Calculations on ordered PtS$_{0.25}$Se$_{0.75}$Te [P3m1, trigonal] with optB88-vdW yield a density of states within about 0.4 eV of the Fermi level of 0.357 states/eV per atom.